Q: What does HSE06 on r2SCAN+rVV10 geometries give for wurtzite Al0.67Sc0.33N with Mg on 2.08% of the cation sites and O on 2.08% of the anion sites (stress-free, one quasi-random Al31Sc16MgN47O cell, lowest unconstrained path found for polarization reversal in 48 formula units) (remark: not checked against measurements)?
A: The switching barrier is 62.3 meV per formula unit.

Q: What does r2SCAN give for wurtzite-structure Al0.75Sc0.25N with 8.33% of its cation sites occupied by B (zero stress, single Al32Sc12B4N48 SQS, lowest-energy unconstrained switching path found, 48 f.u. reversed) (remark: not checked against measurements)?
A: The switching barrier is 50.1 meV per formula unit.

Q: What does r2SCAN give for polar orthorhombic (Pca21) HfO2 with Ca on 3.12% of the cation sites and compensating vacancies on 1.56% of the O sites ((111) film at -2% biaxial strain, one quasi-random Hf31CaO63 cell, uniform polarization reversal through the tetragonal structure) (remark: not checked against measurements; the tetragonal structure is no minimum here, so the path may pass by others)?
A: The switching barrier is 57.2 meV per formula unit, the energy of the reversed state relative to the start, with the dopants left in place is 23.0 meV per formula unit and the spontaneous polarization (half the charge switched along c) is 51.1 μC/cm².

Q: What does r2SCAN+rVV10 give for wurtzite-structure GaN with 25% of its cation sites occupied by Sc (biaxially strained (-1%) (0001) film, single Ga36Sc12N48 SQS, coherent polarization reversal through the layered hexagonal phase) (remark: not checked against measurements)?
A: The switching barrier is 444.5 meV per formula unit and the energy of the reversed state relative to the start, with the dopants left in place is 2.0 meV per formula unit.

Task: estimate the HSE06 on r2SCAN+rVV10 geometries result for the polar o-phase of ZrO2 (Pca2₁) ((111) film, in-plane biaxial strain -1%, best (lowest) unconstrained path found for reversing P in 32 f.u.) (remark: not checked against measurements).
Answer: switching barrier 40.9 meV per formula unit

Task: estimate the LDA result for polar orthorhombic (Pca21) ZrO2 with Y on 12.5% of the cation sites and Nb on 12.5% of the cation sites (stress-free, one quasi-random Zr24Y4Nb4O64 cell, uniform polarization reversal through the tetragonal structure) (remark: not checked against measurements).
Answer: switching barrier 24.9 meV per formula unit, energy of the reversed state relative to the start, with the dopants left in place -1.8 meV per formula unit and spontaneous polarization (half the charge switched along c) 55.8 μC/cm²

Task: estimate the r2SCAN result for cation-codoped polar orthorhombic Hf0.5Zr0.5O2 containing Lu (12.5% of cation sites) and Nb (12.5% of cation sites) (zero stress, single Hf12Zr12Lu4Nb4O64 SQS, lowest-energy unconstrained switching path found, 32 f.u. reversed) (remark: not checked against measurements).
Answer: switching barrier 29.1 meV per formula unit

Task: estimate the r2SCAN result for V-substituted orthorhombic Pca2_1 HfO2 (V on 12.5% of cation sites) compensated by vacancies on 3.12% of cation sites (0 GPa, one Hf27V4O64 quasirandom supercell, spatially uniform +P to −P switching, cross-plane oxygen motion through Pbcm) (remark: not checked against measurements).
Answer: switching barrier 171.9 meV per formula unit, energy of the reversed state relative to the start, with the dopants left in place 5.6 meV per formula unit and spontaneous polarization (half the charge switched along c) 82.6 μC/cm²

Q: What does r2SCAN+rVV10 give for polar orthorhombic (Pca21) ZrO2 with Y on 6.25% of the cation sites and compensating vacancies on 1.56% of the O sites ((111) film at 0% biaxial strain, one quasi-random Zr30Y2O63 cell, uniform polarization reversal through the tetragonal structure) (remark: not checked against measurements)?
A: The switching barrier is 32.2 meV per formula unit, the energy of the reversed state relative to the start, with the dopants left in place is 14.3 meV per formula unit, the spontaneous polarization (half the charge switched along c) is 48.0 μC/cm² and the spontaneous polarization (normal to the film) is 27.9 μC/cm².

Q: What does r2SCAN give for Sn-doped, O-deficient polar orthorhombic Pca2_1 ZrO2 with Sn on 6.25% of cation sites and uncompensated vacancies on 3.12% of O sites (unstressed, a single quasi-random Zr30Sn2O62 supercell, uniform P reversal in which polar and spacer layers trade places) (remark: not checked against measurements)?
A: The switching barrier is 52.3 meV per formula unit, the energy of the reversed state relative to the start, with the dopants left in place is 41.7 meV per formula unit and the spontaneous polarization (half the charge switched along c) is 45.2 μC/cm².

Task: estimate the r2SCAN+rVV10 result for (Mg, Ti)-codoped w-GaN with Mg on 12.5% and Ti on 12.5% of cation sites (zero stress, single Ga36Mg6Ti6N48 SQS, lowest-energy unconstrained switching path found, 48 f.u. reversed) (remark: not checked against measurements).
Answer: switching barrier 86.8 meV per formula unit

Q: What does r2SCAN+rVV10 give for In-doped wurtzite AlN with In on 16.7% of cation sites, confined to alternate (0001) planes (unstressed, Al40In8N48 simulation cell, collective (uniform) polarization switching through a layered hexagonal intermediate structure) (remark: not checked against measurements)?
A: The switching barrier is 334.2 meV per formula unit, the energy of the reversed state relative to the start, with the dopants left in place is 0.1 meV per formula unit and the spontaneous polarization (half the charge switched along c) is 131.5 μC/cm².

Task: estimate the r2SCAN+rVV10 result for wurtzite-structure GaN with 4.17% of its cation sites occupied by In (zero stress, single Ga46In2N48 SQS, homogeneous polarization switching via the nonpolar h-BN-like phase) (remark: not checked against measurements).
Answer: switching barrier 483.2 meV per formula unit, energy of the reversed state relative to the start, with the dopants left in place 0.0 meV per formula unit and spontaneous polarization (half the charge switched along c) 132.9 μC/cm²

Task: estimate the r2SCAN result for wurtzite GaN with Li on 8.33% of the cation sites and Nb on 8.33% of the cation sites (stress-free, one quasi-random Ga40Li4Nb4N48 cell, uniform polarization reversal through the layered hexagonal structure) (remark: not checked against measurements).
Answer: switching barrier 277.8 meV per formula unit, energy of the reversed state relative to the start, with the dopants left in place -5.9 meV per formula unit and spontaneous polarization (half the charge switched along c) 122.7 μC/cm²

Task: estimate the LDA result for cation-codoped polar orthorhombic ZrO2 containing Y (6.25% of cation sites) and Nb (6.25% of cation sites) (film orientation (001), 0% biaxial strain, single quasi-random Zr28Y2Nb2O64 supercell, lowest unconstrained path located for switching 32 formula units) (remark: not checked against measurements).
Answer: switching barrier 27.0 meV per formula unit

Q: What does r2SCAN+rVV10 give for polar orthorhombic (Pca21) Hf0.5Zr0.5O2 with La on 6.25% of the cation sites, Al on 6.25% of the cation sites and compensating vacancies on 3.12% of the O sites (stress-free, one quasi-random Hf14Zr14La2Al2O62 cell, lowest unconstrained path found for polarization reversal in 32 formula units) (remark: not checked against measurements; the polar phase is strongly distorted; the path passes a structure below both polar states)?
A: The switching barrier is 5.5 meV per formula unit.

Task: estimate the LDA result for the polar Pca2₁ phase of Hf0.5Zr0.5O2 with 6.25 cat.% Al and compensating vacancies on 1.56% of O sites (film orientation (001), biaxial strain -3%, one Hf15Zr15Al2O63 SQS, switching path: uniform, via Pbcm, oxygen through the cation planes) (remark: not checked against measurements).
Answer: switching barrier 100.1 meV per formula unit, energy of the reversed state relative to the start, with the dopants left in place 14.9 meV per formula unit and spontaneous polarization (half the charge switched along c) 71.7 μC/cm²

Q: What does LDA give for (Mg, Ta)-codoped w-AlN with Mg on 16.7% and Ta on 8.33% of cation sites (biaxially strained (+2%) (0001) film, single Al36Mg8Ta4N48 SQS, coherent polarization reversal through the layered hexagonal phase) (remark: not checked against measurements)?
A: The switching barrier is 146.4 meV per formula unit, the energy of the reversed state relative to the start, with the dopants left in place is 6.1 meV per formula unit and the spontaneous polarization (half the charge switched along c) is 115.9 μC/cm².

Q: What does PBEsol give for ZrO2:Ge (Pca2₁, Ge on 6.25% of cation sites) (uniform switching through the tetragonal structure, (001) film, ε_biax = +2%, one quasirandom Zr30Ge2O64 cell) (remark: not checked against measurements)?
A: The switching barrier is 10.9 meV per formula unit, the energy of the reversed state relative to the start, with the dopants left in place is 8.3 meV per formula unit and the spontaneous polarization (half the charge switched along c) is 36.6 μC/cm².

Task: estimate the HSE06 on r2SCAN+rVV10 geometries result for wurtzite Ga0.75Sc0.25N with Gd on 8.33% of the cation sites (stress-free, one quasi-random Ga32Sc12Gd4N48 cell, uniform polarization reversal through the layered hexagonal structure) (remark: not checked against measurements).
Answer: switching barrier 237.2 meV per formula unit

Task: estimate the LDA result for wurtzite-structure AlN with 8.33% of its cation sites occupied by Lu (film orientation (0001), 0% biaxial strain, single quasi-random Al44Lu4N48 supercell, lowest unconstrained path located for switching 48 formula units) (remark: not checked against measurements).
Answer: switching barrier 79.9 meV per formula unit

Task: estimate the HSE06 on r2SCAN+rVV10 geometries result for polar orthorhombic (Pca21) HfO2 with Ti on 6.25% of the cation sites ((111) film at -1% biaxial strain, one quasi-random Hf30Ti2O64 cell, uniform polarization reversal with the polar and spacer layers swapping roles) (remark: not checked against measurements; may be too low, as this method's own top may lie elsewhere).
Answer: switching barrier 42.6 meV per formula unit

Q: What does HSE06 on r2SCAN+rVV10 geometries give for wurtzite AlN with Lu on 33.3% of the cation sites ((0001) film at +1% biaxial strain, one quasi-random Al32Lu16N48 cell, uniform polarization reversal through the layered hexagonal structure) (remark: not checked against measurements)?
A: The switching barrier is 272.5 meV per formula unit.

Task: estimate the r2SCAN result for wurtzite-structure GaN with 16.7% of its cation sites occupied by B (biaxially strained (-3%) (0001) film, single Ga40B8N48 SQS, coherent polarization reversal through the layered hexagonal phase) (remark: not checked against measurements).
Answer: switching barrier 429.6 meV per formula unit and energy of the reversed state relative to the start, with the dopants left in place 5.2 meV per formula unit